Relaxed structures from a DFT study of these cases:
- a 2-atom Fe cluster on Ti(0001)
- a single Fe adatom on Ti(0001)
- a 3-atom Fe cluster on Ti(0001)
- a 4-atom Fe cluster on Ti(0001)
- a 5-atom Fe cluster on Ti(0001)
- a 6-atom Fe cluster on Ti(0001)

They can include metastable forms and reference structures, such as a clean host or a free molecule. Learned potentials proposed many of the starting structures, and made any amorphous part.

A slab (Fe3Ti64, net moment 12.2 μB), relaxed in RPBE with the first 32 atoms held:
67
Lattice="11.8676 0 0 5.9338 10.2777 0 0 0 25.7376" pbc="T T F"
Ti 0 0 2.027
Ti 2.967 0 2.027
Ti 5.934 0 2.027
Ti 8.9 0 2.027
Ti 1.483 2.569 2.027
Ti 4.451 2.569 2.027
Ti 7.418 2.569 2.027
Ti 10.384 2.569 2.027
Ti 2.967 5.139 2.027
Ti 5.934 5.139 2.027
Ti 8.9 5.139 2.027
Ti 11.867 5.139 2.027
Ti 4.451 7.708 2.027
Ti 7.418 7.708 2.027
Ti 10.384 7.708 2.027
Ti 13.351 7.708 2.027
Ti 2.967 1.713 4.37
Ti 5.934 1.713 4.37
Ti 8.9 1.713 4.37
Ti 11.867 1.713 4.37
Ti 4.451 4.282 4.37
Ti 7.418 4.282 4.37
Ti 10.384 4.282 4.37
Ti 13.351 4.282 4.37
Ti 5.934 6.852 4.37
Ti 8.9 6.852 4.37
Ti 11.867 6.852 4.37
Ti 14.835 6.852 4.37
Ti 7.418 9.421 4.37
Ti 10.384 9.421 4.37
Ti 13.351 9.421 4.37
Ti 16.318 9.421 4.37
Ti 0.105 0.01 6.683
Ti 8.84 0.086 6.683
Ti 4.407 7.612 6.683
Ti 5.853 0.003 6.813
Ti 10.318 2.526 6.825
Ti 1.53 2.638 6.813
Ti 4.453 2.567 6.833
Ti 5.973 5.066 6.812
Ti 10.419 7.722 6.85
Ti 13.422 7.673 6.825
Ti 7.413 7.788 6.825
Ti 7.46 2.542 6.883
Ti 11.862 5.1 6.85
Ti 8.871 5.165 6.85
Ti 14.838 5.188 6.882
Ti 8.856 10.256 6.882
Ti 16.319 9.421 8.751
Ti 11.896 1.709 8.937
Ti 5.915 6.829 8.938
Ti 13.341 9.449 8.938
Ti 4.457 4.274 9.05
Ti 10.364 4.255 9.038
Ti 11.902 6.848 9.038
Ti 8.886 6.883 9.039
Ti 2.972 1.721 9.052
Ti 5.927 1.711 9.053
Ti 7.455 4.246 9.073
Ti 13.365 4.333 9.073
Ti 10.334 9.408 9.072
Ti 8.973 1.583 9.202
Ti 14.912 6.978 9.2
Ti 7.27 9.424 9.2
Fe 10.963 0.445 10.775
Fe 5.289 8.27 10.777
Fe 14.904 9.27 10.777

A slab (Fe4Ti64, net moment 12.7 μB), relaxed in PBEsol with the first 32 atoms held:
68
Lattice="11.6044 0 0 5.8022 10.0497 0 0 0 25.1666" pbc="T T F"
Ti 0 0 1.982
Ti 2.901 0 1.982
Ti 5.802 0 1.982
Ti 8.703 0 1.982
Ti 1.45 2.512 1.982
Ti 4.352 2.512 1.982
Ti 7.253 2.512 1.982
Ti 10.154 2.512 1.982
Ti 2.901 5.025 1.982
Ti 5.802 5.025 1.982
Ti 8.703 5.025 1.982
Ti 11.604 5.025 1.982
Ti 4.352 7.537 1.982
Ti 7.253 7.537 1.982
Ti 10.154 7.537 1.982
Ti 13.055 7.537 1.982
Ti 2.901 1.675 4.273
Ti 5.802 1.675 4.273
Ti 8.703 1.675 4.273
Ti 11.604 1.675 4.273
Ti 4.352 4.187 4.273
Ti 7.253 4.187 4.273
Ti 10.154 4.187 4.273
Ti 13.055 4.187 4.273
Ti 5.802 6.7 4.273
Ti 8.703 6.7 4.273
Ti 11.604 6.7 4.273
Ti 14.506 6.7 4.273
Ti 7.253 9.212 4.273
Ti 10.154 9.212 4.273
Ti 13.055 9.212 4.273
Ti 15.956 9.212 4.273
Ti 10.078 2.406 6.505
Ti 5.712 4.982 6.528
Ti 11.727 5.019 6.509
Ti 8.641 5.116 6.505
Ti 13.068 2.594 6.65
Ti 7.361 7.567 6.648
Ti 13.094 7.571 6.645
Ti 15.893 7.567 6.634
Ti 8.728 0.039 6.699
Ti 2.864 0.077 6.716
Ti 7.321 2.408 6.661
Ti 10.096 7.489 6.666
Ti 5.84 9.907 6.695
Ti 11.583 9.984 6.681
Ti 4.387 2.564 6.755
Ti 2.914 5.008 6.787
Ti 10.151 4.164 8.51
Ti 11.606 1.685 8.702
Ti 7.184 4.169 8.68
Ti 5.851 6.682 8.678
Ti 11.586 6.682 8.726
Ti 5.813 1.603 8.847
Ti 10.104 9.19 8.838
Ti 13.082 9.254 8.837
Ti 2.85 1.76 8.881
Ti 14.502 6.743 8.89
Ti 7.329 9.13 8.91
Ti 15.917 9.194 8.877
Ti 8.827 1.759 8.984
Ti 12.917 4.21 9.007
Ti 4.461 4.267 8.962
Ti 8.68 6.545 9.125
Fe 11.167 3.159 10.338
Fe 6.857 5.562 10.349
Fe 8.868 4.221 10.494
Fe 10.803 5.526 10.492

A slab (Fe4Ti64, net moment 13.4 μB), relaxed in PBEsol with the first 32 atoms held:
68
Lattice="11.6044 0 0 5.8022 10.0497 0 0 0 25.1666" pbc="T T F"
Ti 0 0 1.982
Ti 2.901 0 1.982
Ti 5.802 0 1.982
Ti 8.703 0 1.982
Ti 1.45 2.512 1.982
Ti 4.352 2.512 1.982
Ti 7.253 2.512 1.982
Ti 10.154 2.512 1.982
Ti 2.901 5.025 1.982
Ti 5.802 5.025 1.982
Ti 8.703 5.025 1.982
Ti 11.604 5.025 1.982
Ti 4.352 7.537 1.982
Ti 7.253 7.537 1.982
Ti 10.154 7.537 1.982
Ti 13.055 7.537 1.982
Ti 2.901 1.675 4.273
Ti 5.802 1.675 4.273
Ti 8.703 1.675 4.273
Ti 11.604 1.675 4.273
Ti 4.352 4.187 4.273
Ti 7.253 4.187 4.273
Ti 10.154 4.187 4.273
Ti 13.055 4.187 4.273
Ti 5.802 6.7 4.273
Ti 8.703 6.7 4.273
Ti 11.604 6.7 4.273
Ti 14.506 6.7 4.273
Ti 7.253 9.212 4.273
Ti 10.154 9.212 4.273
Ti 13.055 9.212 4.273
Ti 15.956 9.212 4.273
Ti 8.712 0.108 6.503
Ti 13.144 7.478 6.503
Ti 11.509 10.003 6.503
Ti 0.13 0.042 6.628
Ti 1.453 2.514 6.632
Ti 7.377 2.523 6.647
Ti 4.254 2.603 6.628
Ti 11.578 4.894 6.628
Ti 4.299 7.426 6.646
Ti 10.083 7.64 6.647
Ti 2.982 0.01 6.739
Ti 10.124 2.44 6.739
Ti 5.838 4.958 6.716
Ti 8.746 5.088 6.716
Ti 14.458 5.091 6.74
Ti 7.179 7.544 6.716
Ti 5.786 1.73 8.608
Ti 11.568 6.657 8.607
Ti 13.057 9.214 8.58
Ti 16.017 9.204 8.607
Ti 2.874 1.701 8.854
Ti 11.643 1.69 8.855
Ti 7.301 4.128 8.874
Ti 10.113 4.129 8.87
Ti 13.05 4.151 8.856
Ti 4.323 4.256 8.87
Ti 5.729 6.691 8.871
Ti 8.734 6.771 8.873
Ti 7.329 9.207 8.871
Ti 8.622 1.537 9.09
Ti 14.428 6.846 9.091
Ti 10.32 9.21 9.09
Fe 6.574 0.515 10.312
Fe 12.227 7.951 10.31
Fe 14.569 9.132 10.31
Fe 13.059 9.212 11.972

A slab (Fe4Ti64, net moment 15 μB), relaxed in r2SCAN+rVV10 with the first 32 atoms held:
68
Lattice="11.712 0 0 5.856 10.1429 0 0 0 25.4" pbc="T T F"
Ti 0 0 2
Ti 2.928 0 2
Ti 5.856 0 2
Ti 8.784 0 2
Ti 1.464 2.535 2
Ti 4.392 2.535 2
Ti 7.32 2.535 2
Ti 10.248 2.535 2
Ti 2.928 5.072 2
Ti 5.856 5.072 2
Ti 8.784 5.072 2
Ti 11.712 5.072 2
Ti 4.392 7.607 2
Ti 7.32 7.607 2
Ti 10.248 7.607 2
Ti 13.176 7.607 2
Ti 2.928 1.691 4.313
Ti 5.856 1.691 4.313
Ti 8.784 1.691 4.313
Ti 11.712 1.691 4.313
Ti 4.392 4.226 4.313
Ti 7.32 4.226 4.313
Ti 10.248 4.226 4.313
Ti 13.176 4.226 4.313
Ti 5.856 6.762 4.313
Ti 8.784 6.762 4.313
Ti 11.712 6.762 4.313
Ti 14.64 6.762 4.313
Ti 7.32 9.297 4.313
Ti 10.248 9.297 4.313
Ti 13.176 9.297 4.313
Ti 16.104 9.297 4.313
Ti 10.202 2.461 6.646
Ti 8.745 5.14 6.635
Ti 5.775 5.062 6.668
Ti 11.802 5.06 6.65
Ti 16.052 7.637 6.736
Ti 13.187 7.653 6.75
Ti 2.903 0.048 6.82
Ti 8.804 0.046 6.82
Ti 7.383 2.454 6.751
Ti 4.447 2.575 6.841
Ti 13.194 2.606 6.758
Ti 7.404 7.602 6.779
Ti 10.177 7.552 6.782
Ti 5.899 10.034 6.768
Ti 11.685 10.105 6.796
Ti 14.62 5.053 6.867
Ti 10.243 4.219 8.702
Ti 11.732 1.647 8.827
Ti 7.245 4.204 8.805
Ti 5.832 6.786 8.841
Ti 11.715 6.745 8.87
Ti 2.921 1.749 9.005
Ti 5.897 1.664 9.013
Ti 14.619 6.795 9.003
Ti 7.363 9.23 9.04
Ti 10.219 9.248 8.993
Ti 16.104 9.315 8.997
Ti 13.191 9.35 8.982
Ti 8.879 1.786 9.133
Ti 4.433 4.293 9.084
Ti 13.068 4.24 9.153
Ti 8.747 6.596 9.265
Fe 11.139 3.147 10.701
Fe 6.835 5.563 10.672
Fe 8.888 4.091 10.78
Fe 10.768 5.565 10.799

A slab (Fe4Ti64, net moment 15.1 μB), relaxed in RPBE with the first 32 atoms held:
68
Lattice="11.8676 0 0 5.9338 10.2777 0 0 0 25.7376" pbc="T T F"
Ti 0 0 2.027
Ti 2.967 0 2.027
Ti 5.934 0 2.027
Ti 8.9 0 2.027
Ti 1.483 2.569 2.027
Ti 4.451 2.569 2.027
Ti 7.418 2.569 2.027
Ti 10.384 2.569 2.027
Ti 2.967 5.139 2.027
Ti 5.934 5.139 2.027
Ti 8.9 5.139 2.027
Ti 11.867 5.139 2.027
Ti 4.451 7.708 2.027
Ti 7.418 7.708 2.027
Ti 10.384 7.708 2.027
Ti 13.351 7.708 2.027
Ti 2.967 1.713 4.37
Ti 5.934 1.713 4.37
Ti 8.9 1.713 4.37
Ti 11.867 1.713 4.37
Ti 4.451 4.282 4.37
Ti 7.418 4.282 4.37
Ti 10.384 4.282 4.37
Ti 13.351 4.282 4.37
Ti 5.934 6.852 4.37
Ti 8.9 6.852 4.37
Ti 11.867 6.852 4.37
Ti 14.835 6.852 4.37
Ti 7.418 9.421 4.37
Ti 10.384 9.421 4.37
Ti 13.351 9.421 4.37
Ti 16.318 9.421 4.37
Ti 10.323 2.481 6.684
Ti 5.844 5.115 6.707
Ti 11.972 5.142 6.69
Ti 8.846 5.225 6.685
Ti 7.486 2.487 6.805
Ti 13.35 2.648 6.827
Ti 7.508 7.724 6.819
Ti 10.317 7.665 6.84
Ti 16.256 7.734 6.799
Ti 13.372 7.753 6.81
Ti 5.971 10.161 6.829
Ti 11.838 10.239 6.842
Ti 8.918 0.049 6.873
Ti 2.939 0.054 6.875
Ti 4.492 2.623 6.899
Ti 2.95 5.112 6.925
Ti 10.382 4.271 8.766
Ti 11.858 1.692 8.917
Ti 7.346 4.267 8.905
Ti 5.954 6.846 8.914
Ti 11.856 6.833 8.948
Ti 13.358 9.465 9.041
Ti 5.961 1.673 9.055
Ti 2.942 1.782 9.067
Ti 4.513 4.363 9.147
Ti 14.818 6.882 9.076
Ti 7.465 9.357 9.098
Ti 10.352 9.395 9.052
Ti 16.307 9.424 9.064
Ti 9.007 1.82 9.185
Ti 13.215 4.292 9.213
Ti 8.874 6.69 9.328
Fe 11.304 3.183 10.725
Fe 6.971 5.688 10.688
Fe 9.011 4.271 10.836
Fe 10.986 5.625 10.832

A slab (Fe4Ti64, net moment 15.1 μB), relaxed in r2SCAN+rVV10 with the first 32 atoms held:
68
Lattice="11.712 0 0 5.856 10.1429 0 0 0 25.4" pbc="T T F"
Ti 0 0 2
Ti 2.928 0 2
Ti 5.856 0 2
Ti 8.784 0 2
Ti 1.464 2.535 2
Ti 4.392 2.535 2
Ti 7.32 2.535 2
Ti 10.248 2.535 2
Ti 2.928 5.072 2
Ti 5.856 5.072 2
Ti 8.784 5.072 2
Ti 11.712 5.072 2
Ti 4.392 7.607 2
Ti 7.32 7.607 2
Ti 10.248 7.607 2
Ti 13.176 7.607 2
Ti 2.928 1.691 4.313
Ti 5.856 1.691 4.313
Ti 8.784 1.691 4.313
Ti 11.712 1.691 4.313
Ti 4.392 4.226 4.313
Ti 7.32 4.226 4.313
Ti 10.248 4.226 4.313
Ti 13.176 4.226 4.313
Ti 5.856 6.762 4.313
Ti 8.784 6.762 4.313
Ti 11.712 6.762 4.313
Ti 14.64 6.762 4.313
Ti 7.32 9.297 4.313
Ti 10.248 9.297 4.313
Ti 13.176 9.297 4.313
Ti 16.104 9.297 4.313
Ti 8.819 0.062 6.643
Ti 13.213 7.546 6.643
Ti 11.641 10.142 6.643
Ti 4.346 2.618 6.749
Ti 11.664 4.99 6.749
Ti 5.95 10.141 6.749
Ti 1.464 2.535 6.784
Ti 7.396 2.506 6.771
Ti 10.209 2.476 6.838
Ti 5.872 5.035 6.796
Ti 8.808 5.103 6.796
Ti 14.607 5.135 6.837
Ti 7.28 7.611 6.796
Ti 16.04 7.556 6.771
Ti 10.235 7.688 6.771
Ti 8.855 10.139 6.837
Ti 13.176 9.297 8.722
Ti 5.808 1.715 8.825
Ti 11.715 6.709 8.825
Ti 16.149 9.326 8.826
Ti 2.944 1.705 8.994
Ti 11.716 1.669 8.994
Ti 7.332 4.196 8.988
Ti 10.2 4.165 9.005
Ti 13.156 4.232 8.994
Ti 4.363 4.299 9.005
Ti 5.824 6.767 8.989
Ti 8.805 6.787 8.989
Ti 7.398 9.286 9.004
Ti 8.695 1.548 9.168
Ti 14.562 6.909 9.168
Ti 10.415 9.291 9.168
Fe 6.658 0.375 10.829
Fe 12.45 8.112 10.831
Fe 14.565 9.259 10.831
Fe 13.177 9.296 12.77

A slab (Fe4Ti64, net moment 15.8 μB), relaxed in RPBE with the first 32 atoms held:
68
Lattice="11.8676 0 0 5.9338 10.2777 0 0 0 25.7376" pbc="T T F"
Ti 0 0 2.027
Ti 2.967 0 2.027
Ti 5.934 0 2.027
Ti 8.9 0 2.027
Ti 1.483 2.569 2.027
Ti 4.451 2.569 2.027
Ti 7.418 2.569 2.027
Ti 10.384 2.569 2.027
Ti 2.967 5.139 2.027
Ti 5.934 5.139 2.027
Ti 8.9 5.139 2.027
Ti 11.867 5.139 2.027
Ti 4.451 7.708 2.027
Ti 7.418 7.708 2.027
Ti 10.384 7.708 2.027
Ti 13.351 7.708 2.027
Ti 2.967 1.713 4.37
Ti 5.934 1.713 4.37
Ti 8.9 1.713 4.37
Ti 11.867 1.713 4.37
Ti 4.451 4.282 4.37
Ti 7.418 4.282 4.37
Ti 10.384 4.282 4.37
Ti 13.351 4.282 4.37
Ti 5.934 6.852 4.37
Ti 8.9 6.852 4.37
Ti 11.867 6.852 4.37
Ti 14.835 6.852 4.37
Ti 7.418 9.421 4.37
Ti 10.384 9.421 4.37
Ti 13.351 9.421 4.37
Ti 16.318 9.421 4.37
Ti 8.915 0.079 6.699
Ti 13.413 7.656 6.699
Ti 11.792 10.25 6.699
Ti 0.101 0.016 6.798
Ti 1.483 2.569 6.835
Ti 4.386 2.649 6.799
Ti 7.504 2.554 6.818
Ti 11.831 5.044 6.798
Ti 16.261 7.64 6.818
Ti 10.353 7.791 6.818
Ti 3.043 0.005 6.882
Ti 10.35 2.502 6.882
Ti 5.947 5.104 6.853
Ti 8.925 5.168 6.852
Ti 14.793 5.202 6.882
Ti 7.38 7.714 6.852
Ti 5.901 1.737 8.876
Ti 11.863 6.811 8.876
Ti 13.351 9.421 8.861
Ti 16.356 9.437 8.876
Ti 2.972 1.728 9.061
Ti 11.878 1.7 9.062
Ti 10.343 4.223 9.055
Ti 4.419 4.347 9.055
Ti 7.424 4.253 9.053
Ti 13.335 4.279 9.062
Ti 5.904 6.861 9.054
Ti 8.923 6.872 9.054
Ti 7.489 9.416 9.055
Ti 8.817 1.588 9.226
Ti 14.769 6.985 9.226
Ti 10.533 9.411 9.227
Fe 6.733 0.439 10.844
Fe 12.572 8.18 10.845
Fe 14.816 9.364 10.845
Fe 13.352 9.42 12.682

A slab (Fe5Ti64, net moment 14.3 μB), relaxed in PBEsol with the first 32 atoms held:
69
Lattice="11.6044 0 0 5.8022 10.0497 0 0 0 25.1666" pbc="T T F"
Ti 0 0 1.982
Ti 2.901 0 1.982
Ti 5.802 0 1.982
Ti 8.703 0 1.982
Ti 1.45 2.512 1.982
Ti 4.352 2.512 1.982
Ti 7.253 2.512 1.982
Ti 10.154 2.512 1.982
Ti 2.901 5.025 1.982
Ti 5.802 5.025 1.982
Ti 8.703 5.025 1.982
Ti 11.604 5.025 1.982
Ti 4.352 7.537 1.982
Ti 7.253 7.537 1.982
Ti 10.154 7.537 1.982
Ti 13.055 7.537 1.982
Ti 2.901 1.675 4.273
Ti 5.802 1.675 4.273
Ti 8.703 1.675 4.273
Ti 11.604 1.675 4.273
Ti 4.352 4.187 4.273
Ti 7.253 4.187 4.273
Ti 10.154 4.187 4.273
Ti 13.055 4.187 4.273
Ti 5.802 6.7 4.273
Ti 8.703 6.7 4.273
Ti 11.604 6.7 4.273
Ti 14.506 6.7 4.273
Ti 7.253 9.212 4.273
Ti 10.154 9.212 4.273
Ti 13.055 9.212 4.273
Ti 15.956 9.212 4.273
Ti 4.225 2.504 6.513
Ti 10.287 2.504 6.514
Ti 7.254 2.647 6.478
Ti 11.689 9.951 6.532
Ti 14.427 9.952 6.532
Ti 11.664 5.065 6.64
Ti 14.451 5.066 6.64
Ti 2.904 0.068 6.681
Ti 11.608 0.068 6.684
Ti 5.883 5.027 6.668
Ti 8.631 5.024 6.667
Ti 4.373 7.423 6.693
Ti 10.138 7.424 6.694
Ti 7.256 7.628 6.736
Ti 1.453 2.5 6.825
Ti 13.059 7.591 6.754
Ti 5.793 1.671 8.527
Ti 8.711 1.673 8.526
Ti 4.375 4.174 8.707
Ti 10.132 4.172 8.71
Ti 10.194 9.21 8.743
Ti 15.916 9.209 8.743
Ti 13.056 4.247 8.908
Ti 5.863 6.649 8.894
Ti 8.643 6.647 8.892
Ti 11.641 6.697 8.901
Ti 14.472 6.698 8.904
Ti 7.255 9.316 8.905
Ti 3.061 1.684 9.025
Ti 11.444 1.682 9.026
Ti 7.253 4.066 9.126
Ti 13.055 9.361 9.063
Fe 4.957 0.622 10.364
Fe 9.54 0.62 10.366
Fe 5.305 3.02 10.448
Fe 9.199 3.018 10.449
Fe 7.252 1.699 10.552

A slab (Fe5Ti64, net moment 14.3 μB), relaxed in PBEsol with the first 32 atoms held:
69
Lattice="11.6044 0 0 5.8022 10.0497 0 0 0 25.1666" pbc="T T F"
Ti 0 0 1.982
Ti 2.901 0 1.982
Ti 5.802 0 1.982
Ti 8.703 0 1.982
Ti 1.45 2.512 1.982
Ti 4.352 2.512 1.982
Ti 7.253 2.512 1.982
Ti 10.154 2.512 1.982
Ti 2.901 5.025 1.982
Ti 5.802 5.025 1.982
Ti 8.703 5.025 1.982
Ti 11.604 5.025 1.982
Ti 4.352 7.537 1.982
Ti 7.253 7.537 1.982
Ti 10.154 7.537 1.982
Ti 13.055 7.537 1.982
Ti 2.901 1.675 4.273
Ti 5.802 1.675 4.273
Ti 8.703 1.675 4.273
Ti 11.604 1.675 4.273
Ti 4.352 4.187 4.273
Ti 7.253 4.187 4.273
Ti 10.154 4.187 4.273
Ti 13.055 4.187 4.273
Ti 5.802 6.7 4.273
Ti 8.703 6.7 4.273
Ti 11.604 6.7 4.273
Ti 14.506 6.7 4.273
Ti 7.253 9.212 4.273
Ti 10.154 9.212 4.273
Ti 13.055 9.212 4.273
Ti 15.956 9.212 4.273
Ti 2.964 0.124 6.516
Ti 5.725 4.908 6.516
Ti 7.37 7.468 6.478
Ti 15.916 7.662 6.533
Ti 17.278 10.023 6.532
Ti 5.866 0.019 6.642
Ti 7.266 2.445 6.642
Ti 1.506 2.466 6.684
Ti 10.065 2.584 6.699
Ti 2.968 4.998 6.684
Ti 11.676 4.983 6.74
Ti 8.737 5.094 6.671
Ti 10.11 7.472 6.671
Ti 12.948 7.577 6.699
Ti 4.319 2.531 6.821
Ti 14.554 10.021 6.761
Ti 5.795 6.689 8.523
Ti 7.258 9.225 8.522
Ti 11.579 1.639 8.743
Ti 7.25 4.218 8.711
Ti 14.525 6.74 8.743
Ti 10.127 9.2 8.712
Ti 5.844 1.65 8.889
Ti 8.679 1.65 8.904
Ti 13.146 4.135 8.892
Ti 10.137 4.267 8.892
Ti 11.526 6.675 8.891
Ti 13.064 9.246 8.904
Ti 2.825 1.539 9.028
Ti 4.431 4.321 9.028
Ti 8.591 6.765 9.127
Ti 16.084 9.138 9.062
Fe 0.929 0.431 10.372
Fe 6.705 5.621 10.437
Fe 4.443 6.515 10.372
Fe 8.637 8.968 10.437
Fe 6.519 7.96 10.549

A slab (Fe5Ti64, net moment 15.3 μB), relaxed in PBEsol with the first 32 atoms held:
69
Lattice="11.6044 0 0 5.8022 10.0497 0 0 0 25.1666" pbc="T T F"
Ti 0 0 1.982
Ti 2.901 0 1.982
Ti 5.802 0 1.982
Ti 8.703 0 1.982
Ti 1.45 2.512 1.982
Ti 4.352 2.512 1.982
Ti 7.253 2.512 1.982
Ti 10.154 2.512 1.982
Ti 2.901 5.025 1.982
Ti 5.802 5.025 1.982
Ti 8.703 5.025 1.982
Ti 11.604 5.025 1.982
Ti 4.352 7.537 1.982
Ti 7.253 7.537 1.982
Ti 10.154 7.537 1.982
Ti 13.055 7.537 1.982
Ti 2.901 1.675 4.273
Ti 5.802 1.675 4.273
Ti 8.703 1.675 4.273
Ti 11.604 1.675 4.273
Ti 4.352 4.187 4.273
Ti 7.253 4.187 4.273
Ti 10.154 4.187 4.273
Ti 13.055 4.187 4.273
Ti 5.802 6.7 4.273
Ti 8.703 6.7 4.273
Ti 11.604 6.7 4.273
Ti 14.506 6.7 4.273
Ti 7.253 9.212 4.273
Ti 10.154 9.212 4.273
Ti 13.055 9.212 4.273
Ti 15.956 9.212 4.273
Ti 5.919 0.017 6.526
Ti 11.732 4.972 6.502
Ti 10.072 7.418 6.48
Ti 13.036 7.654 6.533
Ti 2.757 0.108 6.552
Ti 10.15 2.36 6.612
Ti 4.346 2.485 6.645
Ti 8.598 5.122 6.634
Ti 4.434 7.572 6.638
Ti 7.362 2.594 6.722
Ti 2.869 4.94 6.677
Ti 5.742 4.98 6.733
Ti 5.796 10.018 6.66
Ti 13.028 2.582 6.778
Ti 7.353 7.595 6.76
Ti 14.436 9.982 6.792
Ti 10.1 9.253 8.477
Ti 10.123 4.139 8.561
Ti 11.59 6.669 8.621
Ti 14.524 6.719 8.656
Ti 5.833 1.62 8.764
Ti 5.854 6.697 8.839
Ti 8.744 1.635 8.916
Ti 11.593 1.621 8.867
Ti 2.987 1.66 8.907
Ti 4.288 4.146 8.909
Ti 7.309 4.288 8.921
Ti 15.97 9.214 8.878
Ti 7.284 9.271 8.894
Ti 12.984 4.327 9.091
Ti 8.841 6.652 9.119
Ti 12.834 9.121 9.23
Fe 4.73 0.424 10.255
Fe 10.733 5.395 10.332
Fe 10.827 8.041 10.314
Fe 13.038 6.681 10.371
Fe 11.458 6.741 12

A slab (Fe5Ti64, net moment 18.3 μB), relaxed in r2SCAN+rVV10 with the first 32 atoms held:
69
Lattice="11.712 0 0 5.856 10.1429 0 0 0 25.4" pbc="T T F"
Ti 0 0 2
Ti 2.928 0 2
Ti 5.856 0 2
Ti 8.784 0 2
Ti 1.464 2.535 2
Ti 4.392 2.535 2
Ti 7.32 2.535 2
Ti 10.248 2.535 2
Ti 2.928 5.072 2
Ti 5.856 5.072 2
Ti 8.784 5.072 2
Ti 11.712 5.072 2
Ti 4.392 7.607 2
Ti 7.32 7.607 2
Ti 10.248 7.607 2
Ti 13.176 7.607 2
Ti 2.928 1.691 4.313
Ti 5.856 1.691 4.313
Ti 8.784 1.691 4.313
Ti 11.712 1.691 4.313
Ti 4.392 4.226 4.313
Ti 7.32 4.226 4.313
Ti 10.248 4.226 4.313
Ti 13.176 4.226 4.313
Ti 5.856 6.762 4.313
Ti 8.784 6.762 4.313
Ti 11.712 6.762 4.313
Ti 14.64 6.762 4.313
Ti 7.32 9.297 4.313
Ti 10.248 9.297 4.313
Ti 13.176 9.297 4.313
Ti 16.104 9.297 4.313
Ti 7.396 7.563 6.624
Ti 5.918 0.013 6.749
Ti 2.965 0.088 6.654
Ti 7.341 2.477 6.75
Ti 5.798 4.995 6.654
Ti 16.084 7.695 6.679
Ti 17.481 10.116 6.678
Ti 1.513 2.503 6.775
Ti 10.188 2.604 6.765
Ti 2.981 5.043 6.775
Ti 11.759 5.045 6.837
Ti 8.791 5.147 6.783
Ti 10.187 7.562 6.782
Ti 13.085 7.627 6.764
Ti 14.709 10.103 6.846
Ti 4.38 2.543 6.897
Ti 5.863 6.736 8.741
Ti 7.346 9.305 8.74
Ti 10.264 9.32 8.848
Ti 11.669 1.693 8.851
Ti 7.307 4.202 8.851
Ti 14.615 6.796 8.85
Ti 5.887 1.674 9.021
Ti 8.812 1.655 9.003
Ti 13.226 4.196 9.028
Ti 10.216 4.278 9.016
Ti 11.652 6.765 9.016
Ti 13.221 9.292 9.003
Ti 2.884 1.611 9.156
Ti 4.438 4.307 9.154
Ti 8.694 6.816 9.246
Ti 16.254 9.211 9.229
Fe 0.935 0.408 10.723
Fe 4.504 6.61 10.723
Fe 6.736 5.646 10.765
Fe 8.732 9.088 10.763
Fe 6.59 8.033 10.862

A slab (Fe5Ti64, net moment 18.1 μB), relaxed in RPBE with the first 32 atoms held:
69
Lattice="11.8676 0 0 5.9338 10.2777 0 0 0 25.7376" pbc="T T F"
Ti 0 0 2.027
Ti 2.967 0 2.027
Ti 5.934 0 2.027
Ti 8.9 0 2.027
Ti 1.483 2.569 2.027
Ti 4.451 2.569 2.027
Ti 7.418 2.569 2.027
Ti 10.384 2.569 2.027
Ti 2.967 5.139 2.027
Ti 5.934 5.139 2.027
Ti 8.9 5.139 2.027
Ti 11.867 5.139 2.027
Ti 4.451 7.708 2.027
Ti 7.418 7.708 2.027
Ti 10.384 7.708 2.027
Ti 13.351 7.708 2.027
Ti 2.967 1.713 4.37
Ti 5.934 1.713 4.37
Ti 8.9 1.713 4.37
Ti 11.867 1.713 4.37
Ti 4.451 4.282 4.37
Ti 7.418 4.282 4.37
Ti 10.384 4.282 4.37
Ti 13.351 4.282 4.37
Ti 5.934 6.852 4.37
Ti 8.9 6.852 4.37
Ti 11.867 6.852 4.37
Ti 14.835 6.852 4.37
Ti 7.418 9.421 4.37
Ti 10.384 9.421 4.37
Ti 13.351 9.421 4.37
Ti 16.318 9.421 4.37
Ti 3.014 0.102 6.7
Ti 5.869 5.047 6.7
Ti 7.507 7.656 6.663
Ti 16.288 7.814 6.716
Ti 17.695 10.252 6.715
Ti 5.991 0.018 6.809
Ti 1.54 2.536 6.848
Ti 7.429 2.511 6.809
Ti 10.313 2.635 6.837
Ti 3.025 5.106 6.847
Ti 8.918 5.214 6.84
Ti 10.328 7.656 6.84
Ti 13.258 7.737 6.837
Ti 11.923 5.107 6.885
Ti 14.89 10.245 6.904
Ti 4.432 2.58 6.962
Ti 5.927 6.833 8.8
Ti 7.43 9.437 8.799
Ti 7.409 4.293 8.937
Ti 10.37 9.424 8.937
Ti 11.838 1.692 8.951
Ti 14.838 6.888 8.951
Ti 5.977 1.688 9.096
Ti 8.904 1.689 9.08
Ti 13.41 4.249 9.091
Ti 10.366 4.341 9.08
Ti 11.807 6.839 9.08
Ti 13.373 9.43 9.08
Ti 2.906 1.604 9.227
Ti 4.514 4.388 9.227
Ti 8.792 6.915 9.339
Ti 16.454 9.343 9.25
Fe 0.979 0.418 10.747
Fe 4.576 6.646 10.748
Fe 6.828 5.703 10.812
Fe 8.856 9.216 10.813
Fe 6.696 8.123 10.896
